formula & system & theory & remark & isotropic ¹⁷⁷Hf hyperfine coupling a [MHz] & axial ¹⁷⁷Hf hyperfine coupling b (A∥ = a + 2b) [MHz] \\
\hline
monoclinic hafnium oxide & V_Hf center, charge +1, spin 1/2, about C1 symmetry, nucleus: Hf with 7 O at 2.03 to 2.19 Å, 2.18 Å from the atom with the most spin & PBEsol on HSE06 geometries & a lower, rearranged state exists; the state is in doubt; the isotropic part lacks core polarization & -17.3 & -0.49 \\